{"formula": "IrPt2Ag", "sg": "#166", "xc": "r2SCAN", "states at Fermi level with spin-orbit coupling [per eV per atom]": 0.82}
{"formula": "BaAg2F8", "sg": "I-4", "xc": "r2SCAN", "bulk over shear modulus": 3.20, "longitudinal sound speed [km/s]": 2.82, "transverse sound speed [km/s]": 1.33, "mean sound speed [km/s]": 1.49, "Debye temperature [K]": 178, "minimum lattice thermal conductivity [W/(m K)]": 0.49}
{"formula": "LaRuAl11", "sg": "#12", "xc": "r2SCAN", "field gradient Vzz (La) [×10²¹ V/m²]": -3.81, "field gradient's asymmetry (La)": 0.41, "quadrupole coupling size (La) [MHz]": 19.0, "highest NQR line (La) [MHz]": 3.99, "field gradient Vzz (Ru) [×10²¹ V/m²]": -0.89, "field gradient's asymmetry (Ru)": 0.69}
{"formula": "Ru5CuGa6", "sg": "Immm", "xc": "r2SCAN", "formation energy [eV/atom]": -0.34}
{"formula": "TaRuAu", "sg": "#107", "xc": "r2SCAN", "plasma frequency [eV]": 0.99, "rms Fermi velocity [×10⁵ m/s]": 2.60, "resistivity times mean free path [×10⁻¹⁶ Ω m²]": 152, "lowest plasma frequency [eV]": 0.94, "highest plasma frequency [eV]": 1.09, "resistivity times mean free path along best axis [×10⁻¹⁶ Ω m²]": 143}
{"formula": "Cs2PuI2Br4", "sg": "I4/mmm", "xc": "r2SCAN+rVV10 shifted to the HSE06 gap", "refractive index at long wavelengths": 1.96, "electronic permittivity": 3.85, "refractive index at 589 nm": 2.13, "birefringence at long wavelengths": 0.093, "birefringence at 589 nm": 0.156, "onset of direct absorption at 1 per μm [eV]": 2.24}
{"formula": "Y5RuIn4", "sg": "#123", "xc": "r2SCAN", "largest spin moment within a sphere [μB]": 0.17}
{"formula": "MnPtZn4", "sg": "#65", "xc": "r2SCAN", "largest spin moment within a sphere [μB]": 3.93}
{"formula": "MgAgAs-type TiPtGe", "xc": "GW (G0W0@r2SCAN)", "calculated band gap [eV]": 1.19}
{"formula": "LuCrO4Cl", "sg": "#12", "xc": "r2SCAN", "formation energy [eV/atom]": -2.49}
{"formula": "Cs8HI4Br3", "sg": "#166", "xc": "r2SCAN+rVV10", "mean Bader charge (Cs) [e]": 0.82, "mean Bader charge (H) [e]": -0.79, "mean Bader charge (I) [e]": -0.81, "mean Bader charge (Br) [e]": -0.84}
{"formula": "Bi3O4F", "sg": "#13", "xc": "r2SCAN+SOC", "r2SCAN gap with the coupling [eV]": 2.56}